Computed values

## rutile GeO2 (P42/mnm), Ga on Ge's site next to a vacancy of O, charge 0, spin 1/2, about Cs symmetry, nucleus: Ge with 6 O at 1.88 to 1.90 Å, 3.41 Å from the atom with the most spin
r2SCAN on HSE06 geometries results
remark: this charge is never the stable one
quadrupole coupling eQVzz/h of ⁷³Ge: 12.4 MHz
net spin on the atom (in its Voronoi cell): 0.018 electrons